Calculated properties

Calculations on the Σ3 (111)[1-10] symmetric tilt grain boundary in fcc Ir (pulled along its normal at 0 K with the lateral lattice held, 12-site bicrystal 2.7 Å across at its narrowest with boundaries 13 Å apart, 450 eV cutoff, strain counted from the clean bicrystal's length) with r²SCAN yield a distance between the Ir-Ir neighbours that the load stretches most (at the highest stress) of 3.02 Å, a radius of the largest void, to the nearest nucleus (at the highest stress) of 2.0 Å and a largest lateral slip between neighbouring atoms (at the highest stress) of 0.0 Å.